Calculated properties

crystal & space group & case & theory & remark & result \\
\hline
Y$_5$NiPb$_3$ & P6$_3$/mcm, hexagonal & Au atom occupying a Ni lattice site, 1 in 4 & r2SCAN+rVV10 & - & density of states within about 0.4 eV of the Fermi level 0.667 states/eV per atom \\
Mg2GaGe & P21/m & neutral Ge vacancy, 32-atom cell, from the pure elements & SG4 & doubtful: it includes the strain energy of another functional's geometry & formation energy 1.08 eV \\
TiMn$_2$O$_6$ & P$\bar{3}$1m, trigonal & - & MS2 & not the ground state & largest spin moment on one atom 2.634 μB \\
La$_3$IrO$_7$ & Cmcm, orthorhombic & - & optPBE-vdW & - & density of states within about 0.4 eV of the Fermi level 0.385 states/eV per atom; spin polarisation near the Fermi level -41.97 %; largest spin moment on one atom 1.078 μB \\
Mg4Sc5Rh & P4/mmm & (110) surface, 9.2 Å film & AM05 & - & work function 2.84 eV \\
ordered FeSi$_4$As$_{1.5}$P$_{2.5}$ & P1, triclinic & - & DFT-PBEsol & doubtful & electron effective mass 0.34 m_e \\
Ni4ZnO5 & C2/m & (100) surface, 4.3 Å film & DFT (r2SCAN) & not the ground state & magnetic moment 0.72 μB/atom \\
Ca$_3$Mg$_2$Au$_3$ & P6$_3$/mcm, hexagonal & neutral Mg-on-Ca antisite defect, 32-atom cell & hybrid DFT (HSE06) & - & density of states within about 0.4 eV of the Fermi level 0.446 states/eV per atom \\
ordered Ba$_{0.5}$Sr$_{0.5}$PdZn & P$\bar{3}$m1, trigonal & Mg atom occupying a Zn lattice site, 1 in 8 & hybrid DFT (HSE06) & - & density of states within about 0.4 eV of the Fermi level 0.343 states/eV per atom \\
Rb$_2$ZnTe$_2$ & Ibam, orthorhombic & As atom occupying a Te lattice site, 1 in 12 & PBEsol+D3 & doubtful: it includes the strain energy of another functional's geometry & substitution energy 1.88 eV \\
dicalcium silicate (Ca$_2$SiO$_4$) & C2/c, monoclinic & (001) surface plane, 5.9 Å film & HISS & - & ionization potential 8.14 eV \\
Hf$_2$TaSe$_6$ & R$\bar{3}$, rhombohedral & - & HSE12 & - & calculated band gap 0.00 eV \\
Li4CaSb2 & R-3m & - & DFT-PBEsol & - & lowest optical phonon at the zone centre (negative if imaginary) 68.43 cm⁻¹ \\
MgLa14Bi & P4/mmm & neutral La vacancy (site 1 of 5), 32-atom cell, from the pure elements & PET-OMAD-S (machine-learned potential) & - & formation energy 0.80 eV \\
CuNb$_2$Se$_6$ & - & Sb atom occupying a Se lattice site (site 2 of 3) in a sheet, 1 in 18 & DFT (r2SCAN) & - & lattice constant a 3.427 Å; lattice constant b 18.69 Å; height between the outermost atoms 4.175 Å; mean distance from the doped site to its 3 nearest neighbours 2.766 Å; change in area per atom 0.218 % \\
scheelite lutetium phosphate & - & (001) surface plane, 11.0 Å film & WC & - & ionization potential 7.17 eV \\
Nb4NiP & P4/mcc & - & r2SCAN+rVV10 & - & density of states within about 0.4 eV of the Fermi level 0.781 states/eV per atom \\
CdO & - & (110) film, about 11 Å thick, with Mg for the outermost Cd & DFT-PBEsol & - & calculated band gap 0.71 eV \\
Co$_2$AlSi$_2$ & P$\bar{3}$m1, trigonal & Fe atom occupying a Co lattice site, 1 in 18 & DFT-PBEsol & - & substitution energy 0.47 eV \\
Ag$_4$TeO$_4$S & P2$_1$3, cubic & As atom occupying an O lattice site (site 2 of 2), 1 in 16 & hybrid DFT (HSE06) & doubtful: it includes the strain energy of another functional's geometry & substitution energy 3.84 eV \\
GeSbTe$_3$ & R$\bar{3}$, rhombohedral & nanosheet, 2 layers & optB86b-vdW & - & electron affinity 4.45 eV \\
CoNi$_2$Cu$_2$ & P$\bar{3}$m1, trigonal & - & PET-OMat-S (machine-learned potential) & - & bulk modulus 173 GPa \\
RuCoNiAl3 & P4mm & Sn substituting for Al (next to 6 Al, 4 Co and 4 Ni), 1 in 12 & DFT (r2SCAN) & - & density of states within about 0.4 eV of the Fermi level 0.380 states/eV per atom; spin polarisation near the Fermi level 7.18 %; net spin moment of the cell 1.847 μB; largest spin moment on one atom 0.667 μB \\
Ba$_2$Sr$_2$Cu & P4/mmm, tetragonal & neutral Sr self-interstitial, 30-atom cell & WC & doubtful: the cell, or its vacuum, may be too small for this result & density of states within about 0.4 eV of the Fermi level 1.069 states/eV per atom \\